Simulation summary

Compound; Space group; Theory; Calculated VBM–CBM gap [eV]
Bi4TlK5S10; R-3m; G0W0 with spin-orbit coupling; 1.83
RbSiF5; P21/c; r2SCAN+rVV10; 8.58
Al2CuPN4; I-4; DD-r2SCANH with spin-orbit coupling; 4.10
Ag4Tl5NaS10; I-4; DFT-HSE06; 0.65
Bi7RuO32N8; P2; r2SCAN+rVV10; 0.93
Al3GaBe4Mg2N8; P-3m1; DFT-HSE06; 3.78
Hf2Ir2SnTe; P-4m2; DFT-HSE06; 1.07
Be10Se11; C2/m; DFT-HSE06; 0.64
Re2NiZn2TeO14; P-31c; DFT-HSE06; 2.86
HgK2B3CN2; C2; r2SCAN+rVV10; 0.00
PtGe2Te2I2Cl2; P-3m1; DFT-HSE06; 1.12
Na2SrAl2SiO12P2; I41/acd; DFT-HSE06; 6.99
In2LiK5NHS5; Cc; DFT-HSE06; 3.14
VKF6; Ia-3; DFT-HSE06; 5.16
Ta11Ru6Hg2; I4/mmm; DFT-r2SCAN; 0.00
KMn15Se15I; Cm; DFT-HSE06; 2.89